First-principles data

compound	symmetry	theory	formation enthalpy [eV/atom]
Li<sub>3</sub>BO<sub>3</sub>	R3m	PBE	-2.23
TiW<sub>5</sub>C<sub>6</sub>	R-3m	r2SCAN	-0.27